Compound	Case	Method	Remark	Calculated ΔEg (undoped host, same electron density, jellium background) [eV]	Blue shift of the absorption edge of the undoped host at the same electron concentration in jellium [eV]	Optical effective mass of the undoped host with the same number of electrons added in a jellium background [mₑ]	Bare plasma frequency ωp of the dopant-free host with equally many electrons in jellium [eV]
2H-CdSe (P6₃mc) doped with Ga at 6.25% of the Cd sites (1.1×10²¹ Ga per cm³)	neutral dopant repeated periodically, cell clamped at the dopant-free r2SCAN+rVV10 lattice, SO coupling ignored	r2SCAN meta-GGA	the same calculation in HSE06 missed its lab check	-0.033	1.533	0.469	1.80